First-principles data

tetragonal zirconium hafnium oxide (ZrHfO₄) [I4₁/a] was studied in PBEsol (remark: doubtful: a label or description may not fit the structure that was computed), where its median optical transition energy equals 8.385 eV.

monoclinic C₃N₆Y₂ [C2/m] was studied in r2SCAN, where its median optical transition energy equals 7.257 eV.

Within HSEsol, orthorhombic GeO₄Ti [Cmmm] (1 + 1 superlattice) is found to have a median optical transition energy of 8.538 eV.

Within HSE06, CaBiSbO4 [Cm] (1 + 1 superlattice) is found to have a median optical transition energy of 7.311 eV.

Within HSE06, Cd3S2Se [Cc] is found to have a median optical transition energy of 6.481 eV.

monoclinic calcium zinc cadmium phosphide (Ca₂ZnCdP₂) [P2/m] (2 + 2 superlattice) was studied in r2SCAN, where its median optical transition energy equals 3.649 eV.

orthorhombic Ag₄SSe₄Si₂Te [Pmc2₁] (2 + 2 superlattice) was studied in r2SCAN, where its median optical transition energy equals 4.642 eV.

SnGeSe4 [P2221] (2 + 2 superlattice) was studied in HSE06, where its median optical transition energy equals 5.581 eV.

Within HSE06+BSE, Sr2MgZnP2F2 [P-4m2] (1 + 1 superlattice) is found to have a median optical transition energy of 4.684 eV.

Within MS0, monoclinic BiNb₂O₈Sb [Cm] (1 + 1 superlattice) is found to have a median optical transition energy of 5.935 eV.

Within EV93, trigonal magnesium mercury arsenide (Mg₂HgAs₂) [P3m1] is found to have a median optical transition energy of 2.617 eV.

Within HSE06, cubic Be₄CoAl intermetallic [F4̄3m] is found to have a median optical transition energy of 3.037 eV.